Computed values

Calculations on the reaction H2(g) + Cl* → H* + HCl(g) (exchange with a surface group; the two bonds swap partners) at a surface Ge atom on Cl-terminated Ge(110) (A = 1.36 nm² per surface cell) with r2SCAN+rVV10 (remark: not checked against measurements; includes the strain of a crowded layer) yield an adsorption energy before reaction (negative if bound) of -0.07 eV, a reaction energy (from the separated reactants to the separated products) of 0.17 eV, a reaction energy (from the separated reactants to the adsorbed products, before desorption) of -0.02 eV and a desorption energy of the gaseous product of 0.19 eV. With HSE06 hybrid DFT, we obtain for Mg on Al's site next to interstitial H in alpha-Al2O3 (R-3c) (in its lowest form at each charge) (remark: the pair may not be bound; not checked against measurements) a change in formation energy at a hydrostatic volume change of -1.5% (charge -2, Fermi level at the valence band top) of 257 meV, a change in formation energy at a hydrostatic volume change of +1.5% (charge -2, Fermi level at the valence band top) of -257 meV, a change in formation energy at -2% biaxial strain in the (001) plane (charge -2, Fermi level at the valence band top) of 706 meV, a change in formation energy at +2% biaxial strain in the (001) plane (charge -2, Fermi level at the valence band top) of -1134 meV, a change in formation energy at -1% strain under uniaxial stress along [100] in the most favourable orientation (charge -2, Fermi level at the valence band top) of 103 meV and a change in formation energy at +1% strain under uniaxial stress along [100] in the most favourable orientation (charge -2, Fermi level at the valence band top) of -228 meV. Calculations on the reaction SiO* → O* + Si* on Si-terminated CoSi2(111) with rev-vdW-DF2 yield a O-Si distance in the transition state (breaking bond) of 2.51 Å, a magnitude of the transition state's imaginary frequency (rigid slab) of 152 cm-1, a net Bader charge on the adsorbate in the transition state of -0.95 e and a zero-point correction to the forward barrier of -0.03 eV. Calculations on the step along [01-1] (that of faces tilted towards (111)) on the (211) surface of Mo (Im-3m) (unreconstructed, one layer high, from the vicinal (433) surface with terraces 6.3 Å wide) with DFT (PBEsol) yield a lowering of the step energy by relaxation (per period) of 139 meV, a number of missing neighbours per period (within 3.25 Å, beyond the terraces') of 1.33, a step period of 4.42 Å and a step height of 1.28 Å. Calculations on Ir on Si's site in diamond cubic Si (Fd-3m) (charge 0, spin 1/2, about C3v symmetry, nucleus: Ir with 4 Si at 2.31 to 2.34 Å, part of the defect and with the most spin) with PBEsol on HSE06 geometries yield a net spin on the atom (in its Voronoi cell) of 0.159 electrons. With RPBE on r2SCAN+rVV10 geometries, we obtain for one K atom on a free-standing pristine PtSe$_{2}$ monolayer with the octahedral 1T structure (remark: the same calculation in r2SCAN+rVV10 missed its lab check) a binding energy (at its deepest site, against the free atom, positive if bound) of 1.44 eV. With r2SCAN-D4/SMD//B3LYP-D4, we obtain for the aqueous cleavage of the Si-Si bond of SiF-Si at a corner of a ten-atom cage cut from silicon and capped with H, as on a (111) face (a cluster model of silicon) by water (associative mechanism, in pure water, 3 extra water molecules treated explicitly) (remark: this method missed its lab check; the change with temperature is unreliable; a lower path may exist) a log10 of the Eyring rate per bond in s⁻¹ (80 °C, in pure water) of -3.5 and a log10 of the Eyring rate per bond in s⁻¹ (160 °C, in pure water) of -2.0. Calculations on Sr-substituted polar orthorhombic HfO$_{2}$ with Sr on 3.12% of cation sites and 1.56% of the O sites vacant to compensate it ((001) thin film, in-plane biaxial strain +3%, one Hf$_{31}$SrO$_{63}$ quasirandom supercell, homogeneous ferroelectric switching along the polar/spacer layer-exchange path) with r2SCAN+rVV10 (remark: not checked against measurements) yield an energy of the reversed state relative to the start, with the dopants left in place of 9.2 meV per formula unit and a spontaneous polarization (half the charge switched along c) of 37.0 μC/cm². With optB86b-vdW on r2SCAN geometries, we obtain for interstitial Ag in Ti2CN (I41/amd) (an ordered alloy) (remark: not checked against measurements; it pushes an atom of C off its site) a solution energy (against bulk Ag) of 10.42 eV. With PBE0-D3(BJ), we obtain for gaseous W(O)HF3 a W-O distance (centre to ligand) of 1.669 Å, a W-H distance (centre to ligand) of 1.705 Å, a shortest W-F distance (centre to ligand) of 1.840 Å, a longest W-F distance (centre to ligand) of 1.856 Å, an intrinsic atomic orbital charge on the central W of 2.05 e and a Bader charge on the central W of 3.01 e. Calculations on the reaction MoN* → Mo* + N* on Mo/N-terminated β-Mo2N(001) with harmonic transition-state theory on optB88-vdW//rev-vdW-DF2 (remark: the same calculation in rev-vdW-DF2 missed its lab check on barriers; the saddle has no imaginary mode on a rigid slab; the barrier may be too low, as DFT didn't follow the whole path) yield a log10 of the forward rate constant in s⁻¹ (200 °C) of 1.4, a log10 of the forward rate constant in s⁻¹ (300 °C) of 3.4, a log10 of the forward rate constant in s⁻¹ (400 °C) of 4.8 and a log10 of the backward rate constant in s⁻¹ (300 °C, per site at unit coverages) of 4.9. With HSE06 hybrid DFT, we obtain for Si on Hf's site in HfZrO4 (Pc) (an ordered alloy, in its lowest form at each charge) (remark: the supercell may bias an open shell's anisotropy; not checked against measurements) a slope of the formation energy with tensile biaxial strain in the (001) plane (charge +1, Fermi level at the valence band top) of -102 meV/% and a slope of the formation energy with tensile strain under uniaxial stress along [100] (charge +1, Fermi level at the valence band top) of -60 meV/%.